Computed values

Task: estimate the SevenNet-l3i5+D3(BJ) (machine-learned potential) result for the (001) facet of α-cristobalite GeO2 (No. 92) (film 9.1 angstroms in thickness).
Answer: E_surf 1.55 J m⁻²

Task: estimate the PET-MAD-S 1.6+D3(BJ) (machine-learned potential) result for Bi3SbTe6 (Pm).
Answer: V/N 34.5 Å³ per atom